According to SevenNet-l3i5 (machine-learned potential), Zn3Ag5Al4 in Cm (remark: doubtful: the cell and its end members may not have kept one structure) has a formation energy referenced to the Cmcm phases of Ag2Al and Zn2Al of -18.54 meV/atom.